{"formula": "MgZnHg4Se6", "sg": "Cm", "xc": "PET-OMat-S+D3(BJ) (machine-learned potential)", "transverse sound velocity v_t of the polycrystalline aggregate [km/s]": 1.506, "Θ_D (elastic) [K]": 167.0}
{"formula": "NbMnPt14", "sg": "P4/mmm", "case": "Al dopant on a Pt site (site 1 of 5), 1/28 substitution", "xc": "PBEsol+DMFT", "maximum long-time d-shell magnetic moment in the paramagnetic phase [μB]": 3.999, "largest instantaneous d-shell moment m_inst [μB]": 4.095}